Computed values

Within r²SCAN+rVV10, the etch step (*Si)2(*SiH)CF + HF(g) → (*Si)2CHF + *SiHF (HF breaking the C-Si dimer bond; C in place of the reacting Si atom) on dimerized Si(100)-(2×1) with one terminal Si-H bond per dimer atom (cell area 1.18 nm²) (remark: this method missed its lab check on barriers) is found to have an activation barrier (from the adsorbed state) of 1.73 eV.